DFT results

Calculations on Cd4BaGe3 (P4/mmm) with r2SCAN yield a magnetic moment of 0.00 μB/atom. Calculations on Tl2GeAs2S6 (P-3) with r2SCAN+rVV10 yield a formation energy from the elements of -0.33 eV per atom. With r2SCAN, we obtain for lithium antimonate (R-3) a magnetic moment of 0.00 μB/atom. Calculations on MnVOF5·4H2O (P21) with r2SCAN+U+rVV10 yield a theoretical density of 2.64 g/cc and a decomposition energy (negative if stable) of 7 meV per atom. Calculations on the (110) facet of Al3Ni5 (Cmmm) (spin-unpolarized) with r2SCAN yield an E_surf of 2.29 J m-2. Calculations on calcium ferrite-type CaAl2O4 (Pnma) with HSE06 yield a calculated Eg of 6.75 eV. Calculations on AlZnON (Pmc21) with r2SCAN yield a theoretical density of 4.61 g/cc, a decomposition energy (negative if stable) of -10 meV per atom and a cohesive energy of 4.87 eV per atom. With HSE06, we obtain for Na8Si7O18 (R-3m) a calculated minimum vertical gap between the valence and conduction bands of 6.65 eV. Calculations on AlCo3Fe5Nb3 (P3m1) with r2SCAN yield a theoretical density of 8.05 g/cc, a decomposition energy (negative if stable) of 118 meV per atom, a cohesive energy of 5.13 eV per atom and a density of states at the Fermi energy of 0.95 per eV per atom. With r2SCAN, we obtain for Fe21Al2B6 (Fm-3m) a magnetic moment of 1.72 μB/atom. With r2SCAN+rVV10, we obtain for Ge2Te3 (P-31m) an atomic volume of 29.5 Å3/atom. With diffusion Monte Carlo on cohesion (with LDA's fixed nodes), we obtain for barium hexaselenohypodiphosphate (P21/c) a DMC atomization energy per atom of 3.80 eV per atom.